* titanite-type CaGe2O5 (C2/c), point defect Cu_Ge (4-fold site), substitution level 1/8: HSE06 hybrid DFT computed max. energy gap near EF 2.152 eV, computed electronic gap between occupied and empty levels 1.652 eV, total spin magnetic moment of the cell 3 μ_B, max. atomic spin moment ms 1.012 μ_B
* Li2ClBr (P-4m2), neutral Br-on-Cl antisite, 32-atom cell: PBEsol+D3(BJ) computed max. energy gap near EF 5.178 eV, computed electronic gap between occupied and empty levels 5.178 eV
* Na6CoSe4 (P63mc), point defect Va_Se^0 (7-fold site), supercell size: 44 atoms: CAM-B3LYP (remark: doubtful) computed max. energy gap near EF 2.085 eV, total spin magnetic moment of the cell 10 μ_B
* Nb6Mn3O11 (P-3m1), point defect Va_O^0 (next to 4 Nb), supercell size: 40 atoms: CAM-B3LYP (remark: not the ground state) computed max. energy gap near EF 3.451 eV, computed electronic gap between occupied and empty levels 3.451 eV, total spin magnetic moment of the cell 30 μ_B, max. atomic spin moment ms 4.400 μ_B
* Pb5CdSe3Te3 (P1), point defect Va_Pb^0 (next to 1 Se and 5 Te), supercell size: 24 atoms: DFT (PBEsol) computed max. energy gap near EF 0.824 eV, computed electronic gap between occupied and empty levels 0.000 eV
* Ba2CaS3 (P-3m1), La substituting for Ba, 12.5% La: mTASK computed max. energy gap near EF 3.660 eV, computed electronic gap between occupied and empty levels 0.000 eV
* In2Ga5Sb7 (I-4m2), point defect B_Ga (site 2 of 3), substitution level 1/10: HSE06 hybrid DFT computed max. energy gap near EF 0.502 eV, computed electronic gap between occupied and empty levels 0.502 eV
* GaAlPSb (P3m1): CAM-B3LYP computed max. energy gap near EF 2.575 eV, computed electronic gap between occupied and empty levels 2.575 eV
* Ba4O3 (P-43m), point defect Se_O, substitution level 1/12: rev-vdW-DF2 computed max. energy gap near EF 0.838 eV, computed electronic gap between occupied and empty levels 0.272 eV
* BeAl2SiN4 (I-42m), point defect Pb_Al, substitution level 1/16: HSE06 hybrid DFT computed max. energy gap near EF 3.059 eV, computed electronic gap between occupied and empty levels 1.138 eV, total spin magnetic moment of the cell 1 μ_B, max. atomic spin moment ms 0.156 μ_B
* CuPN2 (I-42d), F substituting for N, 1 in 16: optB88-vdW computed max. energy gap near EF 1.615 eV, computed electronic gap between occupied and empty levels 1.615 eV
* α-NiMoO4 (C2/m), point defect N_O (site 3 of 5), 6.25% N doping: mBEEF computed max. energy gap near EF 0.706 eV, computed electronic gap between occupied and empty levels 0.517 eV [experiment: undoped NiMoO4 (C2/m): band gap = 2.2 eV]